Within r²SCAN, HeRb2K2ZrPo4 (I41/acd) (no spin) is found to have a mean atomic volume of 43.0 A^3/atom.
Mn3MoO6 (R3) was studied in r2SCAN+U, where its elastic shear modulus equals 50 GPa and its Young's modulus equals 133 GPa.
NaPdZn (Pnma) was studied in r²SCAN, where its mean atomic volume equals 18.6 A^3/atom.
LiMg8Mn2ScV3O15 (Cm) was studied in r2SCAN+U, where its net spin moment equals 0.00 Bohr magnetons per atom.
Within r²SCAN, β1-Cu3Al (Fm-3m) is found to have a ρ_calc of 7.48 g/cm³, an E_hull (compound itself excluded from the hull) of 17 meV/atom, a cohesive energy of 4.00 eV atom⁻¹ and a total DOS at the Fermi energy of 0.26 per eV per atom.
Within r2SCAN+rVV10, Bi2Cu2O5 (Pcc2) is found to have a ρ_calc of 8.58 g/cm³, an E_hull (compound itself excluded from the hull) of 45 meV/atom and a cohesive energy of 4.15 eV atom⁻¹.
Within r²SCAN, K2Ag (P6/mmm) is found to have a ρ_calc of 2.72 g/cm³, an E_hull (compound itself excluded from the hull) of 220 meV/atom, a cohesive energy of 1.31 eV atom⁻¹ and a total DOS at the Fermi energy of 0.39 per eV per atom.
Mg3GaN3 (Cc) was studied in r²SCAN, where its mean atomic volume equals 12.4 A^3/atom.
Within r2SCAN+rVV10, KMn2AsTe (I4mm) is found to have a largest local moment of 4.02 Bohr magnetons, a Js of 0.00 T and an energy change from FM to the most stable non-FM ordering of -402 meV per magnetic atom.
TaSiN3 (P63/mmc) was studied in r²SCAN, where its net spin moment equals 0.00 Bohr magnetons per atom.
Within r2SCAN+DMFT on the frontier bands at 600 K, KTcO3 (Pm-3m) (bands: r2scan, kelvin: 600) is found to have a z component of the instantaneous local moment in frontier-band DMFT of 1.42 Bohr magnetons.
Within r2SCAN+rVV10, Cr2RuSb6 (Pbca) is found to have a largest local moment of 3.27 Bohr magnetons, a Js of 0.35 T, an abs(P(EF)) of 13 % and an energy change from FM to the most stable non-FM ordering of 6 meV per magnetic atom.
Mn3Co4Pt (P-6m2) (no spin) was studied in r²SCAN, where its ΔEf equals 0.38 eV atom⁻¹.
Na2HfS3 (C2/m) was studied in r2SCANh, where its net spin moment equals 0.00 Bohr magnetons per atom.
InMoO4(O2) (Imm2) was studied in r2SCAN+rVV10, where its ΔEf equals -1.51 eV atom⁻¹.
BeVS3 (C2221) (double counting: following, bands: pbesol, kelvin: 600) was studied in PBEsol+DMFT at 600 K, paramagnetic, where its DMFT gap in the paramagnetic phase equals 0.4 eV, its largest long-lived local moment along one axis in paramagnetic DMFT equals 1.20 Bohr magnetons and its maximum DMFT instantaneous local moment √⟨m_z²⟩ equals 1.92 Bohr magnetons.
CaNiPd2 (P4/mmm) was studied in GGA-PBEsol, where its mean atomic volume equals 15.6 A^3/atom.
Within r2SCAN+U, MgPdV2O6 (Amm2) (remark: the magnetic order is undecided) is found to have a net spin moment of 0.20 Bohr magnetons per atom.
Within r²SCAN, BaPd3Si5 (Cm) is found to have a net spin moment of 0.00 Bohr magnetons per atom.
Within r²SCAN, YPt4In (C2/m) is found to have a mean atomic volume of 18.8 A^3/atom.
CuSnOF7 (P1) was studied in r2SCAN+rVV10, where its ρ_calc equals 4.47 g/cm³, its E_hull (compound itself excluded from the hull) equals 24 meV/atom, its cohesive energy equals 3.66 eV atom⁻¹ and its total DOS at the Fermi energy equals 0.29 per eV per atom.
Within r²SCAN, Ir2PdGe (Pmc21) is found to have a mean atomic volume of 14.8 A^3/atom.
Within r2SCAN+rVV10, Zn2SnSiN4 (P42/nnm) is found to have a ΔEf of -0.33 eV atom⁻¹.
Sr6Ge (P-3m1) was studied in r²SCAN, where its net spin moment equals 0.00 Bohr magnetons per atom.